Simulation summary

| crystal | system | functional | remark | adsorption energy before reaction (negative if bound) [eV] | reaction energy (from the separated reactants to the separated products) [eV] | reaction energy (from the separated reactants to the adsorbed products, before desorption) [eV] | desorption energy of the gaseous product [eV] |
|---|---|---|---|---|---|---|---|
| Si(001) surface with a 2×1 surface unit cell and Br termination | reaction H2(g) + Br* → H* + HBr(g) (exchange with a surface group; the two bonds swap partners) at a surface Si atom, 2.36 nm² surface cell | HSE06-D3(BJ)//r2SCAN+rVV10 | not checked against measurements | -0.05 | 0.83 | 0.62 | 0.21 |